DFT results

compound, space group, case, theory, remark, "near-Fermi-level density of states (DOS, window half-width ≈ 0.4 eV) [states/eV per atom]"
NbW2MoSe8, Pmm2, "Cl-for-Se substitution (next to 2 Mo and 1 W), 1 in 16", GFN1-xTB (tight binding), "doubtful: the average over energy may be far from the value at the Fermi level itself, and can even change the other way", 0.334
Pt5InAs, P4/mmm, "neutral As antisite on the In site, 28-atom cell", DFT-PBE, -, 0.357
hexagonal silver oxide, P-3m1, -, SCAN, -, 0.542
Hf2W2C3, R-3m, -, r²SCAN+SOC, -, 0.442